Simulation summary

Compound, Case, Method, Remark, Result
fluorinated wurtzite ZnO (10-10) surface with an F coverage of 11.9 nm⁻², "ligand transfer F* + HfCl4 → Cl* + HfFCl3, which hands Cl to a top Zn atom (originally bonded to 4 F and 1 O), in-plane supercell area: 1.34 nm2", ωB97M-V//r2SCAN+rVV10, "r2SCAN+rVV10 missed its lab check on barriers; a higher saddle may lie on the way; the saddle may be that of another motion; the surface is metastable, as it has a lower form", "Ea from the adsorbed state 0.50 eV; relative energy of the transition state, with the separated reactants as zero -1.61 eV; transition-state energy relative to the adsorbed products 0.72 eV"
"amorphous mixed oxide of indium, gallium and zinc in the atomic proportions 1:4:1", "O atom (bonded to 2 In, 1 Ga and 1 Zn; 2.81 Å from the defect) at an O vacancy holding one H (charge +1; as H on metal; the missing O was bonded to 2 Ga and 1 Zn; nearest metals Ga at 1.9 Å, Ga at 1.9 Å, Zn at 2.3 Å, Zn at 3.6 Å and Zn at 3.7 Å)", HSE06 on r2SCAN geometries, such values missed their lab check; a learned potential made the glass, ¹⁷O QCC (C_Q) 2.82 MHz
bilayer of GaSe-type GaInS2 (S-Ga-In-S from the bottom) on SnS2 midway between AbC AbbA and AbC BccB stacking, "stacking listed bottom to top, anions in uppercase, layers strained to a common in-plane lattice constant", optB86b-vdW, not checked against measurements, energy relative to AbC AbbA stacking 19.09 meV per unit cell; interlayer gap Δz between the interfacial atomic planes 3.138 Å; potential step (top vacuum minus bottom vacuum) -317.8 mV
Co(0001) (clean surface), "surface Co atom (bonded to 9 Co, and to Cl of the adsorbate; level with the adsorbate-free surface's top heavy atom; one of 3 alike) beside the adsorbed product of the step SiCl4 → SiCl3* + Cl*, θ = 1.19 nm⁻²", PBEsol ΔSCF on r2SCAN+rVV10 geometries, "its lab check passed, but had no case like this; the product may have lower forms; about the mean of a spin-split line", Co 2p3/2 CLS relative to the substrate component -0.23 eV
HCOOH* → HCOO* + H* on Ru(0001) precovered with 11.8 F/nm², periodic surface cell of 1.02 square nanometres, harmonic transition-state theory on optB88-vdW//rev-vdW-DF2, the same calculation in rev-vdW-DF2 missed its lab check on clean surfaces' barriers, "log10(kf/s⁻¹) at 200 °C -5.3; log10(kf/s⁻¹) at 300 °C -2.2; log10(kf/s⁻¹) at 400 °C 0.0; log10(k_rev/s⁻¹) at 300 °C, per site at unit coverages 7.5; log10 of the reactive sticking coefficient at 300 °C, neglecting site blocking by the layer -7.5"
the reaction Hf(N(CH3)2)3(Cp)* → Hf(N(CH3)2)2(Cp)* + N(CH3)2* on Hf/N-terminated HfN(100), -, r2SCAN+rVV10//rev-vdW-DF2, this method puts whole depositions too far uphill, ΔE_rxn (species adsorbed separately) -1.02 eV
reaction Ir(EtCp)(cod)* → Ir(cod)* + (EtCp)* on Ir(111) precovered with 5.6 CO per nm², "1.61 nm² cell, cod: 1,5-cyclooctadiene", optB88-vdW//rev-vdW-DF2, "the same calculation in rev-vdW-DF2 missed its lab check on clean surfaces' barriers; the barrier may be too high, as the path starts above the reactants' lowest state; any barrier to entering the layer is left out; DFT didn't follow the whole path", apparent activation energy relative to the gas-phase reactant -0.29 eV
AlH2Cp(ads) → AlH2(ads) + C5H5(ads) on Al/Ru-terminated RuAl (110), -, harmonic transition-state theory on rev-vdW-DF2, "this method missed its lab check on barriers; only an estimate, as no saddle converged; further bonds break past the saddle", "log10(k_rev/s⁻¹) at 300 °C, per site at unit coverages 8.8; log10 of the reactive sticking coefficient at 300 °C 0.0"